## Sn5Se4Te (I4/mmm)
DFT-r2SCAN results
a-axis lattice constant: 4.316 Å
length of lattice vector c: 30.42 Å
density ρ: 6.078 g/cm^3
mean distance to the closest neighbouring atom: 3.003 Å